Simulation summary

r²SCAN+rVV10 run on C30H40S8 (space group P-1) finished: me* at 3° from a = 2.4 m0
r²SCAN+rVV10 run on C10H8Br2N2Pd (space group C2/c) finished: electron eff. mass (5° off the (100) normal) = 1.6 m0, electron effective mass along b = 14 m0, electron mass 5° off the c-axis = 21 m0
r2SCAN run on Sr2CuSbS5 (space group Cmc21) finished: electron effective mass along [100] = 0.55 m0, electron m* (∥ c) = 0.77 m0, electron effective mass along b = 4.8 m0
r2SCAN run on IrPS (space group P21/c) finished: electron eff. mass (3° off the (100) normal) = 0.29 m0, electron mass 3° off the c-axis = 0.76 m0, electron effective mass along b = 1.3 m0
r2SCAN run on Ca5Cu2N4 (calcium copper nitride) (space group P4/ncc) finished: effective mass of electrons in the (001) plane = 0.75 m0, electron m* (∥ c) = 3.5 m0
r²SCAN+U run on Ca3CoMnO6 (calcium cobalt manganese oxide) (space group C2/c) finished: electron mass 10° off the c-axis = 3.5 m0, electron effective mass along b = 6.0 m0, electron eff. mass (10° off the (100) normal) = 6.4 m0
r²SCAN+rVV10 run on BaHfSe2S (space group P4/mmm) finished: effective mass of electrons in the (001) plane = 0.17 m0, electron m* (∥ c) = 1.4 m0
r²SCAN+U run on Sr2V3O8 (space group C2/m) finished: electron mass 7° off the c-axis = 1.8 m0, electron effective mass along b = 2.5 m0, electron eff. mass (7° off the (100) normal) = 7.0 m0